{"compound": "As dangling bond (backed by one As, one Ga and one In) with S in place of the As near the interface of Al2O3 on As-terminated In0.5Ga0.5As(001)", "system": "0.9 Å below the upper Al2O3/As-terminated In0.5Ga0.5As(001) interface (interface 1), in the In0.5Ga0.5As", "method": "r2SCAN", "remark": "one site in one model; not checked against measurements", "passivation reaction energy (negative if exothermic) exchanging atoms with orthorhombic S8 and grey As (Fermi level at mid-gap of In0.5Ga0.5As) [eV]": -0.89}